rev-vdW-DF2 gives Ti(C10H19BN)Cl3 in solid form (molecular solid, space group: P21/c, formula units per primitive cell: 4) an average length of the Ti–Cl bonds of 2.250 angstrom, an average length of the Ti–B bonds of 2.524 angstrom, an average length of the Ti–C bonds of 2.339 angstrom, an average length of the Ti–N bonds of 2.338 angstrom, an intermolecular d_min(Cl···H) of 2.59 angstrom and an intermolecular d_min(Cl···C) of 3.43 angstrom. rev-vdW-DF2 gives solid Ti(C9H13)(C5H5)Cl2 (C9H13 has SMILES CCCCc1ccc[cH-]1) (molecular crystal, space group Pna21, 4 formula units per primitive cell, hypothetical packing copied from the Zr analogue) an average length of the Ti–Cl bonds of 2.364 angstrom, an average length of the Ti–C bonds of 2.394 angstrom, an intermolecular d_min(Cl···H) of 2.57 angstrom, an intermolecular d_min(H···H) of 2.17 angstrom, an intermolecular d_min(C···H) of 2.76 angstrom and an intermolecular d_min(Ti···Cl) of 4.36 angstrom. rev-vdW-DF2 predicts that solid Ti(C5Me5)(C3H3N2)Cl2 (C3H3N2 has SMILES c1cn[n-]c1) (molecular solid, space group: P21/c, formula units per primitive cell: 4) has an average length of the Ti–Cl bonds of 2.304 angstrom, an average length of the Ti–N bonds of 2.048 angstrom, an average length of the Ti–C bonds of 2.372 angstrom, an intermolecular d_min(C···H) of 2.64 angstrom, an intermolecular d_min(Cl···H) of 2.78 angstrom and an intermolecular d_min(N···H) of 2.68 angstrom. rev-vdW-DF2 predicts that solid Ti(C5H4tBu)2Cl2 (molecular crystal, space group P21, 2 formula units per primitive cell) has an average length of the Ti–Cl bonds of 2.368 angstrom, an average length of the Ti–C bonds of 2.410 angstrom, an intermolecular d_min(Cl···H) of 2.52 angstrom, an intermolecular d_min(C···H) of 2.63 angstrom and an intermolecular d_min(H···H) of 2.18 angstrom.